First-principles data

GaAl2As2Sb (Imm2), +3.6% biaxial strain in the (010) plane; PET-OMAD-S (machine-learned potential); E_strained − E_unstrained 24.07 meV/atom; avg. in-plane stress (+ = tension) 4.145 GPa
Pb5SnS2Te4 (Pm), under biaxial strain of -1.2% in the (100) plane; r2SCAN meta-GGA; E_strained − E_unstrained 1.999 meV/atom; avg. in-plane stress (+ = tension) -0.378 GPa
wolframite InTaO4 (P2/c), under +4.5% shear between [100] and [010]; AM05; E_strained − E_unstrained 5.122 meV/atom; shear component of the stress tensor 2.981 GPa
InP, under +2.4% shear between [110] and [001]; DFT (PBEsol); E_strained − E_unstrained 1.969 meV/atom; shear component of the stress tensor 1.040 GPa
Cd3HgS2Te2 (P3m1), +2% [0001] uniaxial strain, lateral dimensions fixed; DFT-LDA; E_strained − E_unstrained 3.111 meV/atom; axial stress under uniaxial loading (tensile positive) 1.708 GPa
In4AlP4As (Imm2), under biaxial strain of +1.5% in the (010) plane; r2SCAN meta-GGA; E_strained − E_unstrained 4.856 meV/atom; avg. in-plane stress (+ = tension) 2.038 GPa
Y4Se3SCl4 (Fmm2), under +0.75% shear between [100] and [001]; rVV10; E_strained − E_unstrained 0.031 meV/atom; shear component of the stress tensor 0.046 GPa
ordered Sr0.5Ca0.5Sb2 (P-1), under biaxial strain of -0.5% in the (001) plane; HSE06 hybrid DFT; E_strained − E_unstrained 0.411 meV/atom; avg. in-plane stress (+ = tension) -0.418 GPa